Simulation summary

Task: estimate the HISS result for LaRuIrAsP (C2221) (remark: doubtful: the cell and its end members may not have kept one structure).
Answer: alloy formation enthalpy from the I4̄m2 parent compounds LaRuIrAs₂ and LaRuIrP₂ -3.239 meV atom⁻¹